Rb2Na2ZrS3Se (space group P1) by r²SCAN => density 2.500 g/cm³, mean distance to the nearest neighbour 2.702 Å, lattice constant a 6.810 Å, lattice constant b 6.892 Å, lattice constant c 7.513 Å, mean distance from the Rb site to its first shell of neighbours 3.708 Å